Simulation summary

Compound	Symmetry	experimental value	Functional	Remark	Result
Fe$_{2}$HgS$_{4}$	I$\bar{4}$2m	-	DFT-r2SCAN	-	largest atomic magnetic moment 3.42 μB; magnetisation μ$_{0M}$ 0.00 T; energy change from FM to the most stable non-FM ordering -480 meV per magnetic atom
Ni2Mn3F10	C2/m	-	r²SCAN+U	-	largest atomic magnetic moment 4.27 μB; magnetisation μ$_{0M}$ 0.06 T; energy change from FM to the most stable non-FM ordering -24 meV per magnetic atom
CoS$_{4}$Ti$_{2}$	C2/m	-	DFT-r2SCAN	-	largest atomic magnetic moment 1.76 μB; magnetisation μ$_{0M}$ 0.00 T; absolute value of the spin polarization at E$_{F}$ 0.0 %; energy change from FM to the most stable non-FM ordering -26 meV per magnetic atom
GdYS3	Cmcm	-	r²SCAN+rVV10	-	largest atomic magnetic moment 6.97 μB; magnetisation μ$_{0M}$ 0.71 T; energy change from FM to the most stable non-FM ordering 0.0 meV per magnetic atom
HfFe2Si2	I4/mmm	-	DFT-r2SCAN	-	largest atomic magnetic moment 2.51 μB; magnetisation μ$_{0M}$ 0.00 T; absolute value of the spin polarization at E$_{F}$ 0.0 %; energy change from FM to the most stable non-FM ordering -18 meV per magnetic atom
Rb2AgFeCl6	I4/m	-	r²SCAN+rVV10	-	largest atomic magnetic moment 3.92 μB; magnetisation μ$_{0M}$ 0.00 T; energy change from FM to the most stable non-FM ordering -55 meV per magnetic atom
CsO$_{24}$W$_{8}$	P$\bar{4}$m2	-	DFT-r2SCAN	-	largest atomic magnetic moment 0.08 μB; magnetisation μ$_{0M}$ 0.02 T; absolute value of the spin polarization at E$_{F}$ 78 %; energy change from FM to the most stable non-FM ordering 6.3 meV per magnetic atom
Cl$_{5}$CsTc	C2/m	-	r²SCAN+rVV10	-	largest atomic magnetic moment 1.95 μB; magnetisation μ$_{0M}$ 0.00 T; energy change from FM to the most stable non-FM ordering -21 meV per magnetic atom
Mg2Co3Si	R-3m	-	DFT-r2SCAN	the magnetic order is undecided	largest atomic magnetic moment 1.57 μB; magnetisation μ$_{0M}$ 0.00 T; absolute value of the spin polarization at E$_{F}$ 0.0 %; energy change from FM to the most stable non-FM ordering -1 meV per magnetic atom
LiNiO2	P21/c	-	DFT-r2SCAN	-	largest atomic magnetic moment 0.86 μB; magnetisation μ$_{0M}$ 0.00 T; energy change from FM to the most stable non-FM ordering 0.0 meV per magnetic atom
Fe$_{3}$Si$_{2}$Te$_{6}$	P$\bar{3}$1c	-	DFT-r2SCAN	the magnetic order is undecided	largest atomic magnetic moment 3.39 μB; magnetisation μ$_{0M}$ 0.16 T
BaCoNi4As3	Cmcm	-	DFT-r2SCAN	-	largest atomic magnetic moment 1.33 μB; magnetisation μ$_{0M}$ 0.00 T; absolute value of the spin polarization at E$_{F}$ 0.0 %; energy change from FM to the most stable non-FM ordering -3 meV per magnetic atom
FeN$_{2}$Na	I$\bar{4}$2d	-	DFT-r2SCAN	-	largest atomic magnetic moment 0.76 μB; magnetisation μ$_{0M}$ 0.00 T; absolute value of the spin polarization at E$_{F}$ 0.0 %; energy change from FM to the most stable non-FM ordering -19.8 meV per magnetic atom
FeK$_{2}$O$_{4}$Si	I$\bar{4}$	-	r²SCAN+U	the magnetic order is undecided	largest atomic magnetic moment 3.32 μB; magnetisation μ$_{0M}$ 0.00 T; energy change from FM to the most stable non-FM ordering 0.0 meV per magnetic atom
beta-MnS	-	ordered moment 5 μB (β, for Mn, 4.7 K)	r²SCAN+rVV10	-	largest atomic magnetic moment 4.09 μB; magnetisation μ$_{0M}$ 0.00 T; energy change from FM to the most stable non-FM ordering -210 meV per magnetic atom
TiReFeAl	F-43m	-	DFT-r2SCAN	-	largest atomic magnetic moment 2.47 μB; magnetisation μ$_{0M}$ 0.00 T; absolute value of the spin polarization at E$_{F}$ 0.0 %; energy change from FM to the most stable non-FM ordering -7 meV per magnetic atom
CuMoO$_{6}$Pb$_{2}$	C2/c	-	DFT-r2SCAN	-	largest atomic magnetic moment 0.63 μB; magnetisation μ$_{0M}$ 0.00 T; energy change from FM to the most stable non-FM ordering -12 meV per magnetic atom
AsEuLi	P$\bar{6}$2m	-	DFT-r2SCAN	-	largest atomic magnetic moment 6.84 μB; magnetisation μ$_{0M}$ 1.21 T; absolute value of the spin polarization at E$_{F}$ 100 %; energy change from FM to the most stable non-FM ordering 14 meV per magnetic atom
CsFeO$_{4}$Ti	P321	-	r²SCAN+U	-	largest atomic magnetic moment 3.66 μB; magnetisation μ$_{0M}$ 0.00 T; energy change from FM to the most stable non-FM ordering -293 meV per magnetic atom
Ba$_{2}$MnO$_{5}$Sc	Pbam	-	r²SCAN+U	-	largest atomic magnetic moment 3.29 μB; magnetisation μ$_{0M}$ 0.00 T; energy change from FM to the most stable non-FM ordering -10 meV per magnetic atom
LaMn3Rh4O12	Im-3	-	DFT-PBE	-	largest atomic magnetic moment 3.13 μB; magnetisation μ$_{0M}$ 0.00 T; energy change from FM to the most stable non-FM ordering -24 meV per magnetic atom
InPdV	P6$_{3}$/mmc	-	DFT-PBE	-	largest atomic magnetic moment 2.00 μB; magnetisation μ$_{0M}$ 0.00 T; absolute value of the spin polarization at E$_{F}$ 0.0 %; energy change from FM to the most stable non-FM ordering -209 meV per magnetic atom
Cl$_{6}$MnPdRb$_{2}$	P4/mmm	-	r²SCAN+U+rVV10	-	largest atomic magnetic moment 4.40 μB; magnetisation μ$_{0M}$ 0.00 T; absolute value of the spin polarization at E$_{F}$ 0.0 %; energy change from FM to the most stable non-FM ordering -62 meV per magnetic atom
F$_{6}$FeRu	P$\bar{1}$	-	PBE+U	-	largest atomic magnetic moment 3.47 μB; magnetisation μ$_{0M}$ 0.00 T; energy change from FM to the most stable non-FM ordering -6 meV per magnetic atom
CoGa$_{8}$V	Fd$\bar{3}$m	-	DFT-r2SCAN	-	largest atomic magnetic moment 1.06 μB; magnetisation μ$_{0M}$ 0.11 T; absolute value of the spin polarization at E$_{F}$ 54 %; energy change from FM to the most stable non-FM ordering 88 meV per magnetic atom
Sr2RuVO6	Fm-3m	-	DFT-r2SCAN	-	largest atomic magnetic moment 0.93 μB; magnetisation μ$_{0M}$ 0.10 T; absolute value of the spin polarization at E$_{F}$ 100 %
CuI$_{3}$Mn	C222$_{1}$	-	r²SCAN+rVV10	-	largest atomic magnetic moment 4.38 μB; magnetisation μ$_{0M}$ 0.00 T; energy change from FM to the most stable non-FM ordering -34.7 meV per magnetic atom
NiFeO2(OH)2	P1	-	r²SCAN+rVV10	-	largest atomic magnetic moment 3.77 μB; magnetisation μ$_{0M}$ 0.00 T; energy change from FM to the most stable non-FM ordering -40 meV per magnetic atom
F$_{2}$MnO$_{2}$Ti	I4$_{1}$md	-	r²SCAN+U	-	largest atomic magnetic moment 4.17 μB; magnetisation μ$_{0M}$ 0.00 T; energy change from FM to the most stable non-FM ordering -3 meV per magnetic atom
FeMnRh$_{2}$	Fm$\bar{3}$m	-	DFT-r2SCAN	-	largest atomic magnetic moment 3.88 μB; magnetisation μ$_{0M}$ 1.92 T; absolute value of the spin polarization at E$_{F}$ 63 %; energy change from FM to the most stable non-FM ordering 45.3 meV per magnetic atom
Fe$_{3}$O$_{4}$	Pmma	Fe3O4 (Fd-3m): ordered moment 3.6 μB (single crystal, for Fe, 298 K, B (octahedral) site, possibly 1.2% Ti, room temperature uncertain); Fe3O4 (magnetite, Fd-3m): saturation magnetisation 0.603 T (298 K)	PBE+U	-	largest atomic magnetic moment 3.81 μB; magnetisation μ$_{0M}$ 0.00 T; energy change from FM to the most stable non-FM ordering -198 meV per magnetic atom
FeISe	Cc	-	DFT-r2SCAN	-	largest atomic magnetic moment 3.41 μB; magnetisation μ$_{0M}$ 0.00 T; energy change from FM to the most stable non-FM ordering -473.2 meV per magnetic atom